DFT results

Q: What does HSE03 give for the (100) surface of SrAu2SnS4 in I222 (16.2 Å film)?
A: The computed energy band gap is 1.81 eV.

Task: estimate the DD-RSH-CAM result for ordered Sn₀.₅GeSi₁.₅N₄ in R3m.
Answer: computed largest energy gap near the Fermi level 4.395 eV and computed E_gap (HOMO-LUMO) 4.395 eV